At the HSE06 hybrid DFT level, PbZn$_4$Te$_2$Se$_3$ (space group #8) (remark: doubtful: it includes the strain energy of another functional's geometry) shows a formation energy per atom of -0.6 eV per atom. At the DFT (PBEsol) level, Fe$_6$Al$_3$V$_2$Si (space group #65) shows a formation energy per atom of -0.5 eV per atom. According to HSE06 hybrid DFT, ScZr$_2$AgCu$_2$Al$_3$ (space group #38) has a formation energy per atom of -0.4 eV per atom. According to rSCAN, SrSc2HfO6 (space group P-3m1) (remark: doubtful: it includes the strain energy of another functional's geometry) has a formation energy per atom of -3.6 eV per atom. At the SevenNet-0 (machine-learned potential) level, Ba$_2$SrTl$_2$AsP$_3$ (space group #8) shows a formation energy per atom of -0.7 eV per atom. According to DFT-LDA, Cs$_2$KCoH$_6$ (space group #225) has a formation energy per atom of -0.4 eV per atom. At the r2SCAN+SOC level, Cd4ZnSTe4 (space group R3m) (remark: doubtful: it includes the strain energy of another functional's geometry) shows a formation energy per atom of -0.6 eV per atom. According to RPA@r2SCAN, Pt$_2$Au (space group #139) has a formation energy per atom of 0.1 eV per atom. At the AM05 level, TiTaWMo (space group #35) shows a formation energy per atom of 0.0 eV per atom. According to r2SCAN meta-GGA, PdAuCu$_2$ (space group #160) has a formation energy per atom of 0.0 eV per atom. At the r2SCAN meta-GGA level, Ni4ZnAl3 (space group P4/mmm) shows a formation energy per atom of -0.6 eV per atom. According to DFT-LDA, InSbSeTe$_2$ (space group #12) has a formation energy per atom of -0.3 eV per atom. According to r2SCAN+D3(BJ), LaAu$_2$ZnGa (space group #119) (remark: doubtful: it includes the strain energy of another functional's geometry) has a formation energy per atom of -0.7 eV per atom. At the HSE06 hybrid DFT level, CaLaCu (space group #63) shows a formation energy per atom of -0.1 eV per atom. According to DFT (PBEsol), IrCuAl$_2$ (space group #67) has a formation energy per atom of -0.7 eV per atom. At the PET-OMat-S (machine-learned potential) level, CsLiZnS2 (space group I-4m2) shows a formation energy per atom of -1.2 eV per atom. According to rMS-RPBEl, BaLaZn$_2$Ga$_2$ (space group #164) has a formation energy per atom of -0.5 eV per atom. At the r2SCAN+D3(BJ) level, Na$_2$YBiO$_4$ (space group #10) shows a formation energy per atom of -2.3 eV per atom. According to rVV10, ordered TiSi$_{0.5}$Ge$_{0.5}$O$_4$ (space group #119) has a formation energy per atom of -2.7 eV per atom. According to PET-OMat-S (machine-learned potential), PtPd2Cu (space group Cmmm) has a formation energy per atom of -0.1 eV per atom. According to rVV10, PtSBr$_2$ (space group #11) has a formation energy per atom of -0.4 eV per atom. According to r2SCAN meta-GGA, ordered CdS$_{0.25}$Se$_{0.5}$Te$_{0.25}$ (space group #115) has a formation energy per atom of -0.7 eV per atom. At the PET-OMAD-S (machine-learned potential) level, Mg$_3$MoP$_4$ (space group #31) shows a formation energy per atom of -0.2 eV per atom. At the DFT-LDA level, NbZn2Ga (space group P4/mmm) (remark: doubtful: it includes the strain energy of another functional's geometry) shows a formation energy per atom of -0.3 eV per atom. At the DFT-LDA level, MgAuAs (space group #186) (remark: doubtful: it includes the strain energy of another functional's geometry) shows a formation energy per atom of -0.3 eV per atom. According to r2SCAN meta-GGA, ScAl$_2$N$_3$ (space group #36) has a formation energy per atom of -1.7 eV per atom. According to HSE06 hybrid DFT, TlCdFBr$_2$ (space group #11) (remark: doubtful: it includes the strain energy of another functional's geometry) has a formation energy per atom of -1.4 eV per atom. According to r2SCAN meta-GGA, MgCu$_2$Te$_2$ (space group #166) has a formation energy per atom of -0.4 eV per atom. According to AM05, Zr$_3$Sc$_3$Ru$_2$Au$_4$ (space group #139) has a formation energy per atom of -0.6 eV per atom. At the r2SCAN meta-GGA level, Sr2PdCuAs2 (space group P-6m2) shows a formation energy per atom of -1.0 eV per atom. According to r2SCAN meta-GGA, NbZn$_2$ (space group #191) has a formation energy per atom of -0.1 eV per atom. According to DFT (PBEsol), Ba2AuSb (space group Fm-3m) has a formation energy per atom of -0.9 eV per atom.